{"formula": "CuLi5", "sg": "No. 38", "xc": "AM05", "DOS within ~0.4 eV of E_F [states/eV per atom]": 0.407}
{"formula": "ordered TiTe1.5Se1.5", "sg": "No. 6", "xc": "DFT-LDA", "remark": "doubtful: it includes the strain energy of another functional's geometry", "excess enthalpy over a mechanical mixture of P21/m TiSe3 and P21/m TiTe3 [meV per atom]": -1.907}